When Mn<sub>3</sub>Fe<sub>3</sub>Si<sub>2</sub> (space group No. 229) is calculated with PBE, the formation enthalpy is -0.2 eV/atom.

When Fe<sub>3</sub>As<sub>2</sub>P<sub>4</sub> (space group No. 58) is calculated with r²SCAN, the formation enthalpy is -0.3 eV/atom.

When Tl<sub>2</sub>C<sub>2</sub>O<sub>5</sub> (space group No. 5) is calculated with r²SCAN, the formation enthalpy is -1.2 eV/atom.

When RbLiF2 (space group Cmce) is calculated with PBE, the formation enthalpy is -2.8 eV/atom.